Computed values

β-Ga2O3 in C2/m was studied in DD-r2SCANH with spin-orbit coupling, where its bandgap difference (lowest direct − fundamental, DD-r2SCANH) equals 0.00 eV. Within DD-r2SCANH with spin-orbit coupling, orthorhombic MgZn₂Se₃ (magnesium zinc selenide) in Imm2, #44 is found to have a bandgap difference (lowest direct − fundamental, DD-r2SCANH) of 0.00 eV.